compound & symmetry & case & functional & remark & result \\
\hline
CaCoIrSi$_2$ & I-4m2, #119 & - & PBEsol + spin-orbit coupling & - & energy of the highest-frequency phonon mode 56 meV \\
brannerite-type MnV$_2$O$_6$ & - & absolute temperature 300 K & r2SCAN+U & - & a-axis phonon thermal conductivity κ$_{ph}$ 3.3 W m⁻¹ K⁻¹; κ$_{ph}$ ∥ b 6.3 W m⁻¹ K⁻¹; phonon thermal conductivity parallel to c 3.1 W m⁻¹ K⁻¹ \\
stannite copper zinc germanium sulfide & I-42m & p-type conduction & HSE06 + spin-orbit coupling & - & thermoelectric power at 300 K and a carrier density of 1e+18 cm⁻³ 537 uV/K; thermoelectric power at 300 K and a carrier density of 1e+19 cm⁻³ 341 uV/K; thermoelectric power at 300 K and a carrier density of 1e+20 cm⁻³ 163 uV/K; thermoelectric power at 300 K and a carrier density of 1e+21 cm⁻³ 63 uV/K \\
ZnFeSnO$_4$ & Imma, #74 & - & r2SCAN+U & - & Zn–O nearest-neighbor distance 1.98 angstrom; Sn–O nearest-neighbor distance 2.04 angstrom; Fe–O nearest-neighbor distance 2.12 angstrom \\
AgAsS & Pnma & holes & HSE06 + spin-orbit coupling & - & thermoelectric power at 600 K and a carrier density of 1e+18 cm⁻³ 462 uV/K; thermoelectric power at 600 K and a carrier density of 1e+19 cm⁻³ 291 uV/K; thermoelectric power at 600 K and a carrier density of 1e+20 cm⁻³ 127 uV/K; thermoelectric power at 600 K and a carrier density of 1e+21 cm⁻³ 75 uV/K \\
Bi6MoO12 & R-3 & holes & r2SCAN + spin-orbit coupling & - & thermoelectric power at 600 K and a carrier density of 1e+18 cm⁻³ 660 uV/K; thermoelectric power at 600 K and a carrier density of 1e+19 cm⁻³ 463 uV/K; thermoelectric power at 600 K and a carrier density of 1e+20 cm⁻³ 272 uV/K; thermoelectric power at 600 K and a carrier density of 1e+21 cm⁻³ 110 uV/K \\
ordered AgGa$_{0.5}$Al$_{0.5}$Te$_2$ & I-4, #82 & - & r2SCAN+rVV10 and r2SCAN & - & ⟨ħω_LO⟩ 26 meV \\
K$_3$MoO$_3$(PO$_4$) & C2/m, #12 & - & DFT-r2SCAN & - & average self-force constant of K 43 N/m; average self-force constant of Mo 856 N/m; average self-force constant of P 1000 N/m; average self-force constant of O 294 N/m \\
rutile PbO$_2$ & - & absolute temperature 600 K & DFT-r2SCAN & - & a-axis phonon thermal conductivity κ$_{ph}$ 5.3 W m⁻¹ K⁻¹; κ$_{ph}$ ∥ b 5.3 W m⁻¹ K⁻¹; phonon thermal conductivity parallel to c 6.4 W m⁻¹ K⁻¹ \\
CdIn$_2$GeN$_4$ & I-42m, #121 & - & DFT-r2SCAN & - & Δa/a$_0$ in percent at a ΔV/V$_0$ of 1% 0.28; per cent change in c-axis length for a unit-cell volume change of 1 per cent 0.43 \\
51R-SiC & R3m & - & DFT-r2SCAN & - & NLO coefficient d$_{powder}$ 5.84 pm/V; largest nonlinear optical coefficient d with fundamental and second harmonic polarised in the same direction 9.17 pm/V; Miller's delta 0.033 pm/V \\
cubic KY$_3$F$_{10}$ & - & - & DFT-r2SCAN & - & frequency of the strongest IR mode 296 cm⁻¹; intensity of the strongest infrared line 980 km/mol; infrared intensity sum 4157 km/mol; highest polar longitudinal optical phonon frequency 556 cm⁻¹ \\
olivine-type LiLuSiO$_4$ & - & - & DFT-r2SCAN & - & mass-specific isochoric heat capacity at 298 K 0.452 kJ/(kg K) \\
SiPN$_3$ & P2$_1$, #4 & absolute temperature 600 K & DFT-r2SCAN & - & cutoff frequency for 50% of the phonon heat transport 126 cm⁻¹; cutoff frequency for 90% of the phonon heat transport 301 cm⁻¹ \\
AgZnRhF$_6$ & P-31c, #163 & n-type carriers & r2SCAN + spin-orbit coupling & The electrons are so heavy that they may hop rather than move in bands, which the calculation assumes & thermoelectric power at 600 K and a carrier density of 1e+18 cm⁻³ -837 uV/K; thermoelectric power at 600 K and a carrier density of 1e+19 cm⁻³ -639 uV/K; thermoelectric power at 600 K and a carrier density of 1e+20 cm⁻³ -441 uV/K; thermoelectric power at 600 K and a carrier density of 1e+21 cm⁻³ -242 uV/K \\
NiTi$_2$O$_5$ & C2/c, #15 & absolute temperature 600 K & r2SCAN+U & - & ω at 50% κ$_{ph}$ accumulation (100 nm grains) 101 cm⁻¹; ω at 90% κ$_{ph}$ accumulation (100 nm grains) 311 cm⁻¹ \\